First-principles data

formula & case & functional & remark & result \\
\hline
rock salt Al0.67Sc0.33N with Y on 8.33% of the cation sites & stress-free, one quasi-random Al28Sc16Y4N48 cell & r²SCAN+rVV10 & the same calculation in HSE06 missed its lab check & computed bandgap energy (counting any defect levels) 1.4 eV \\
wurtzite AlN with Nd on 25% of the cation sites & stress-free, one quasi-random Al36Nd12N48 cell & HSE06 & this method missed its lab check; 4f levels left out & computed bandgap energy (counting any defect levels) 3.5 eV \\
Hf0.5Zr0.5O2 (Pbcn, SG 60) with cadmium at 3.12% of cation sites, charge neutrality being kept by oxygen vacancies at 1.56% of oxygen sites & no applied stress, one SQS realization with cell contents Zr16Hf15CdO63 & r2SCAN & not checked against measurements & computed bandgap energy (counting any defect levels) 4.0 eV \\
AbA-BcB-CaC-stacked MoS2/WS2/MoS2 heterotrilayer (bottom layer first) & registry given bottom first, anions in caps, strained to a shared lattice constant a & rev-vdW-DF2 with spin-orbit coupling & not checked against measurements & computed bandgap energy 1.0 eV \\
Cr-doped monoclinic Hf0.5Zr0.5O2 (P21/c) with Cr on 6.25% of cation sites and charge-compensating vacancies on 1.56% of O sites & no applied stress, one SQS realization with cell contents Hf15Zr15Cr2O63 & r²SCAN+rVV10 & not checked against measurements & computed bandgap energy (counting any defect levels) 2.2 eV \\
stack of α-In2Se3 (fourfold side up), α-In2Se3 (fourfold side down) and α-In2Se3 (fourfold side down) (bottom to top) in AcBbA BaAcB AbBcA stacking & registry given bottom first, anions in caps & r²SCAN+rVV10 & not checked against measurements; rough, as the gap is nearly or fully closed & computed bandgap energy 0.0 eV \\
P21/c-phase ZrO2 doped with silicon (6.25% of cations) and containing uncompensated oxygen vacancies (1.56% of oxygen sites) & no applied stress, one SQS realization with cell contents Zr30Si2O63 & r2SCAN & not checked against measurements & computed bandgap energy (counting any defect levels) 2.6 eV \\
monolayer MoSe2 sandwiched between two WSe2 monolayers in the AbA BaB AbA configuration & registry given bottom first, anions in caps, strained to a shared lattice constant a & HSE06 on r²SCAN+rVV10 geometries & not checked against measurements & computed bandgap energy 1.6 eV \\